Calculated properties

According to r2SCAN on r2SCAN+rVV10 geometries, a surface Ru atom (bonded to 6 Al and 4 Ru, and to S of the adsorbate; 0.2 Å above the adsorbate-free surface's top heavy atom) beside reacted SF6 (split into F3S (on Ru), 2 × F (on Al and Ru) and F (on Al)) on bare RuAl(110) (coverage 1.00 per nm²) (remark: other products may be lower) has a ground-state Bader charge of Ru of -1.58 e and a Q<sub>Bader</sub> of Ru (final state, incl. core-hole charge) of -1.55 e.
According to r2SCAN on r2SCAN+rVV10 geometries, a surface Ru atom (bonded to 2 H and 9 Ru; level with the adsorbate-free surface's top heavy atom; one of 3 alike) beside reacted SiMe3(NEt2) (turned into C7H20NSi (with H from the slab, with no bond to the surface)) on H_fcc/Ru(0001) at θ_H = 1 (adsorbate coverage of 0.99 per nm²) (remark: other products may be lower) has a ground-state Bader charge of Ru of 0.09 e, a Q<sub>Bader</sub> of Ru (final state, incl. core-hole charge) of -0.21 e and a spread of initial-state Ru 3d5/2 binding-energy shifts over like sites (maximum minus minimum) of 0.06 eV.